Crystal	System	Method	Remark	H − H(separated reactants) at 298 K [kJ mol⁻¹]
post-reactive complex for VCl4 + AlI3 → VCl3I + AlClI2 (ligand exchange, gas phase)	doublet	r2SCAN-D4//ωB97X-D3(BJ)	not checked against measurements	-57.7
reactant complex of the gas-phase ligand exchange VOCl3 + Al(N(CH3)2)3 → VO(N(CH3)2)Cl2 + Al(N(CH3)2)2Cl	singlet	ωB97M-V//ωB97X-D3(BJ)	not checked against measurements	-61.4
reactant complex of the gas-phase protolysis YCp3 + N2H4 → Y(NH2NH)Cp2 + CpH	singlet	PW6B95-D3(BJ)//ωB97X-D3(BJ)	not checked against measurements	-84.1
intermediate in the gas-phase formation of B(CH2CH3)3 and Zn(C2H5)(CH3) from B(CH2CH3)2(CH3) and Zn(C2H5)2 via ligand exchange	singlet, with both the old and the new bonds	ωB97M-V//ωB97X-D3(BJ)	not checked against measurements	-0.1
the reactant complex of the gas-phase protolysis TaClF4 + HCl → TaCl2F3 + HF	singlet	ωB97M-V//ωB97X-D3(BJ)	not checked against measurements	-27.9
reactant adduct in the vapor-phase ligand-exchange step Co(CH2CHCH2)(CO)3 + Al(CH3)3 → Co(CH3)(CO)3 + Al(CH2CHCH2)(CH3)2	singlet	ωB97M-V//ωB97X-D3(BJ)	not checked against measurements	-32.6
the reactant complex of the gas-phase abstraction RhH(PF3)4 + Cl → Rh(PF3)4 + HCl	doublet	PBE0-D3(BJ)//ωB97X-D3(BJ)	not checked against measurements	-122.0
product complex of the gas-phase protolysis Ti(N(CH3)2)4 + CH3CH(CH3)OH → Ti(CH3CH(CH3)O)(N(CH3)2)3 + HN(CH3)2	singlet	PW6B95-D3(BJ)//ωB97X-D3(BJ)	not checked against measurements	-104.6
reactant complex of the gas-phase oxidative addition Rh(MeCp) + PH3 → RhH(MeCp)(PH2)	triplet	PBE0-D3(BJ)//ωB97X-D3(BJ)	not checked against measurements	-163.0
an intermediate of the gas-phase ligand exchange BBr3 + Al(N(CH3)2)3 → BBr2N(CH3)2 + Al(N(CH3)2)2Br	singlet, with both the old and the new bonds	r2SCAN-D4//ωB97X-D3(BJ)	not checked against measurements	-168.2
reactant complex of the gas-phase reaction Hf(N(CH3)2)4 + C6H5OH → Hf(OC6H5)(N(CH3)2)3 + HN(CH3)2	singlet; second reactant: a molecular model of a phenolic hydroxyl; surface modeled: an oxidised carbon mask, or a resist	PW6B95-D3(BJ)//ωB97X-D3(BJ)	not checked against measurements	-41.5
product complex of the gas-phase ligand exchange MoO2(acac)2 + SiH(CH3)3 → MoH(O)2(acac) + Si(CH3)3(OC(CH3)(CHC(CH3)(O)))	singlet; acac: acetylacetonate	r2SCAN-D4//ωB97X-D3(BJ)	not checked against measurements	16.8
reactant complex of the gas-phase reaction Hf(CH3O)(MeCp)2(CH3) + HOSiH2OSiH2OH → Hf(OSiH2OSiH2OH)(MeCp)2(CH3) + CH3OH	singlet; path: proton relay through the neighboring OH; second reactant: a molecular model of a pair of neighbouring silanols; surface modeled: silica	r2SCAN-D4//ωB97X-D3(BJ)	not checked against measurements	-57.7
pre-reaction complex of the gas-phase silylation YCl3 + SiH2Cl2 → Y(SiHCl2)Cl2 + HCl	singlet	ωB97M-V//ωB97X-D3(BJ)	not checked against measurements	-63.3
reactant adduct in the vapor-phase ligand-exchange step WH2Cl3 + BH3 → WH3Cl2 + BH2Cl	doublet	r2SCAN-D4//ωB97X-D3(BJ)	not checked against measurements; a structure keeps a stray imaginary mode; strong spin-orbit coupling is left out	-128.1
pre-reactive complex of the abstraction AlH(CH3)2 + Br → Al(CH3)2 + HBr in the gas phase	doublet	PBE0-D3(BJ)//ωB97X-D3(BJ)	not checked against measurements	-136.8